Calculations on WPd3 (I4/mmm) with r2SCAN yield a volume of 14.8 A^3/atom.

With PBEsol, we obtain for MgCu2Cd (Fm-3m) a near-Fermi-level density of states (DOS, window half-width ≈ 0.2 eV) of 0.269 states/eV per atom, an average band velocity magnitude at E_F of 12.54 10⁵ m/s, a Hill-averaged shear modulus G_H of 34.06 GPa, a Young's modulus (Voigt–Reuss–Hill average) of 91.16 GPa, an elastic constant C11 of 107.0 GPa and an elastic constant C12 of 87.52 GPa.

With r2SCAN, we obtain for FeCu4In (F-43m) (remark: not the ground state) a near-Fermi-level density of states (DOS, window half-width ≈ 0.2 eV) of 0.696 states/eV per atom, an electron spin polarization in an energy window around E_F of -43.08 %, a Hill-averaged shear modulus G_H of 45.13 GPa, a Young's modulus (Voigt–Reuss–Hill average) of 121.5 GPa, an elastic constant C11 of 183.2 GPa and an elastic constant C12 of 105.5 GPa.

Calculations on Au2AgCu (Immm) with BEEF-vdW yield a volume of 17.1 A^3/atom.

Calculations on TiVGe4 (F222) with HSE06 yield a θ_D from elastic constants of 501.0 K.

With r2SCAN, we obtain for Lu2RuNi3 (R-3m) (-3.6% biaxial strain in the (10-10) plane) a near-Fermi-level density of states (DOS, window half-width ≈ 0.2 eV) of 0.859 states/eV per atom, an energy difference ΔE with respect to the unstrained lattice of 30.38 meV per atom and a mean in-plane stress σ_∥ (positive = tensile) of -9.722 GPa.

Calculations on MgZrZn2 (Amm2) with PBEsol yield a length of lattice vector a of 4.269 angstrom, a unit cell dimension b of 3.032 angstrom, a c-axis length of 10.86 angstrom, a crystallographic density D_x of 5.816 g/cm3 and a nearest-neighbor distance averaged over all atoms of 2.702 angstrom.

Calculations on palladium monogermanide (P213) (at 5 GPa) with PET-OMAD-S (machine-learned potential) (remark: without LO-TO splitting) yield an ω_max(Γ) of 209 cm-1.

With rSCAN, we obtain for half-Heusler MgCuSb a near-Fermi-level density of states (DOS, window half-width ≈ 0.2 eV) of 0.110 states/eV per atom.

With PBEsol, we obtain for LaHfSbO6 (P312) a volume of 14.3 A^3/atom.

Calculations on YAgSeS (P3m1) with HSE06 yield a length of lattice vector a of 4.102 angstrom, a c-axis length of 20.54 angstrom, a crystallographic density D_x of 5.123 g/cm3 and a nearest-neighbor distance averaged over all atoms of 2.643 angstrom.

Calculations on RbMgAgTe2 (I-4m2) with r2SCAN (remark: doubtful: two programs disagree under PBEsol) yield a hole effective mass (harmonic mean over directions) of 0.904 m0.

With HSE06, we obtain for ScHf2Rh3 (P4/mmm) a calculated VBM–CBM gap of 0.00 eV.

With HSE06, we obtain for Sr3FeCu2O6 (C2/m) (on the lattice of Ca3FeCu2O6) a magnetic moment of 0.33 Bohr magnetons per atom.

Calculations on CdZn3SeTe3 (Amm2) with PBEsol yield a lowest optical phonon frequency at Γ (imaginary shown as negative) of 28.00 cm-1, an average κ_L at 300 K of 4.359 W/(m·K) and an orientation-averaged phonon thermal conductivity at 300 K for isotopically pure material of 4.460 W/(m·K).

Calculations on Be4SO3 (Cm) with PBEsol (remark: doubtful) yield a hole effective mass (harmonic mean over directions) of 0.492 m0.